First-principles data

Within r2SCAN meta-GGA, Ru4Cu3O12 (Im-3) is found to have a site moments (Cu) of -0.33 μB, a site moments (Ru) of 1.13 μB and a site moments (O) of 0.16 μB. Within r2SCAN meta-GGA, Pt14RhCr (P4/mmm) is found to have a site moments (Cr) of -3.05 μB and a site moments (Rh) of 0.81 μB. FeYGe3 (I4mm) was studied in r2SCAN meta-GGA, where its site moments (Y) equals -0.05 μB and its site moments (Fe) equals 0.80 μB. SnAmBa2O6 (Fm-3m) was studied in r2SCAN meta-GGA, where its site moments (Am) equals 4.54 μB and its site moments (O) equals -0.03 μB. CrFe2Rh (I-4m2) was studied in r2SCAN meta-GGA, where its site moments (Cr) equals -2.95 μB and its site moments (Rh) equals 0.49 μB. PuSrCs2Cl6 (Pmmn) was studied in r²SCAN+U, where its site moments (Pu) equals 5.46 μB. VMgRbCl6 (C2) was studied in r²SCAN+U+rVV10, where its site moments (V) equals 1.75 μB. CuKAsO4 (I-4) was studied in r²SCAN+U, where its site moments (Cu) equals 0.74 μB and its site moments (O) equals 0.05 μB. Within r2SCAN meta-GGA, UNTe (P4/nmm) is found to have a site moments (U) of 1.13 μB, a site moments (N) of -0.14 μB and a site moments (Te) of -0.23 μB. Within r2SCAN meta-GGA, NpNaK2F6 (P2_1/c) is found to have a site moments (Np) of 3.42 μB. Ru6Mn5V (Cmmm) was studied in r2SCAN meta-GGA, where its site moments (V) equals 0.37 μB. EuRbPS4 (P2_1/m) was studied in r²SCAN+rVV10, where its site moments (Eu) equals 6.83 μB. Within r2SCAN meta-GGA, iron disilicide (FeSi2) (C2/m) is found to have a site moments (Fe) of 0.13 μB. Within r²SCAN+rVV10, Rb2LiCmBr6 (Fm-3m) is found to have a site moments (Cm) of 6.71 μB. Within r²SCAN+U, UEuO3 (Pnma) is found to have a site moments (Eu) of 6.65 μB and a site moments (U) of 1.73 μB. Experimentally, Fe0.5Ni0.5 (alloy, Fm-3m) has an ordered moment of 2.6 μB (for Fe, neutron diffraction and magnetometry) and an ordered moment of 0.78 μB (single crystal, for Ni, 300 K, disordered, neutron scattering). NiFe (Pmma) was studied in r2SCAN meta-GGA, where its site moments (Fe) equals 3.02 μB and its site moments (Ni) equals 0.78 μB. Within r²SCAN+U, CoYb2BaO5 (Pnma) is found to have a site moments (Co) of 2.46 μB. Within r2SCAN meta-GGA, Pd3Ni3Mn2 (Pmmm) is found to have a site moments (Mn) of 3.89 μB. Within r2SCAN meta-GGA, CrMo4W3 (P4/mmm) is found to have a site moments (Cr) of 0.71 μB. La5FePb3 (P63/mcm) was studied in r2SCAN meta-GGA, where its site moments (Fe) equals 2.50 μB and its site moments (Pb) equals 0.09 μB. Within r2SCAN meta-GGA, Y12Ni6Ga (Im-3) is found to have a site moments (Ni) of 0.07 μB. Au9Pd2Mn (P4/mmm) was studied in r2SCAN meta-GGA, where its site moments (Mn) equals 4.38 μB and its site moments (Pd) equals -0.04 μB. Within r2SCAN meta-GGA, In2RhBa6 (P2_1/c) is found to have a site moments (Rh) of 0.09 μB and a site moments (In) of 0.40 μB. Within r2SCAN meta-GGA, Sc8CoCu2 (C2/m) is found to have a site moments (Co) of 1.14 μB.